TASK predicts that Be2Zn2STe3 [Pmm2] (at 1.5 GPa) has a median ħω of optical transitions of 6.508 eV. RS-DDH gives LaInO3 [Pm-3m] (remark: doubtful: the result may have an error that comes from the set-up or the analysis) a median ħω of optical transitions of 9.667 eV. HSE06+BSE gives lead monotelluride [No. 194] (+2% strain along the [0001] axis, no transverse cell relaxation) a median ħω of optical transitions of 2.404 eV. r²SCAN predicts that CaSn2Te3 [P-3m1] has a median ħω of optical transitions of 2.720 eV. G0W0+BSE gives PF3 [Ama2] a median ħω of optical transitions of 13.68 eV. r²SCAN gives CsKI2O6 [Pm] a median ħω of optical transitions of 8.125 eV. r²SCAN predicts that WTeO<sub>6</sub> [No. 148] has a median ħω of optical transitions of 5.649 eV. rev-vdW-DF2 gives BSe [P-3m1] a median ħω of optical transitions of 5.779 eV. r²SCAN gives RaPtCl6 [R-3m] (-0.75% biaxial strain in the (0001) plane) a median ħω of optical transitions of 6.239 eV, a strain-induced change in total energy of 0.615 meV/atom and an avg. in-plane stress (+ = tension) of -0.295 GPa. mBJ predicts that the strontium calcium tungsten nitride SrCa<sub>2</sub>WN<sub>4</sub> [No. 31] has a median ħω of optical transitions of 7.314 eV. GGA-PBEsol predicts that silver(I) phosphate [No. 218] ((001)-plane biaxial strain: +0.75%) has a median ħω of optical transitions of 6.437 eV, a strain-induced change in total energy of 0.306 meV/atom and an avg. in-plane stress (+ = tension) of 0.672 GPa. WC gives chalcopyrite magnesium silicon arsenide [No. 122] a median ħω of optical transitions of 3.869 eV.